We ran the study of a defect (r2SCAN, against HSE06's band edges) on interstitial hydrogen (H_{i}) in ordered CuSiAsSe0.25S0.75 (Cm, no. 8) and found that its defect formation energy for a midgap Fermi level, minimized over the allowed atomic chemical potentials is 1.58 eV.
We ran HSE on SrNb2O4 (Pbcm, no. 57) and found that its calculated smallest valence-to-conduction band separation at the same k-point is 2.22 eV and its calculated energy gap including spin-orbit interaction is 1.89 eV.